* crystal of WS₂ grown at anion share 0.85 and a temperature of 850 °C, with niobium doping of 10^20.6 per cm³: r²SCAN (remark: an upper limit) log10(compensating charge concentration [cm^-3]) 12